formula  case  method  remark  energy of the saddle point relative to the starting site (without zero-point energy) [eV]
O migration toward the interior of IrAl at its Al/Ir-terminated (110) facet  the most weakly bound atom of an adsorbed layer of 5.9 O atoms/nm² (3 per cell), with the others left on the surface, from its most stable site up to 2.15 Å deep to that 2.15 to 4.3 Å deep  rev-vdW-DF2  not checked against measurements; metastable, as a structure with another adatom moved lies lower; the saddle leads to a state with another adatom moved; not the effective barrier, as the route passes a lower minimum that would trap the atom  1.70
outward diffusion of O at the Si/Ti-terminated C54-TiSi₂(131) surface  axes a < b < c, 1.4 O atoms/nm², from its most stable site 2.15 to 4.3 Å deep to that up to 2.15 Å deep  RPBE on rescaled rev-vdW-DF2 geometries  not checked against measurements; a lower route may have been missed; not the effective barrier, as the route passes a lower minimum that would trap the atom  0.43
penetration of atomic fluorine into the silicon-terminated (111) surface of NiSi₂  the most weakly bound atom of an adsorbed layer of 9.8 F atoms/nm² (5 per cell), with the others left on the surface, from its most stable site up to 2.58 Å deep to that 2.58 to 5.16 Å deep  RPBE on rescaled rev-vdW-DF2 geometries  not checked against measurements; a whole plane shifted sideways, so it may depend on the slab's size; not the effective barrier, as the route passes a lower minimum that would trap the atom  1.83
Cl diffusion away from the bulk at the Sc-terminated ScSi(010) surface  axes c < a < b, 1.7 Cl atoms/nm², from its most stable site 2.15 to 4.3 Å deep to that on the surface  rev-vdW-DF2  not checked against measurements; metastable, as a structure with a displaced host atom lies over 1 eV lower; the saddle leads to a state with a displaced host atom; not the effective barrier, as the route passes a lower minimum that would trap the atom  1.55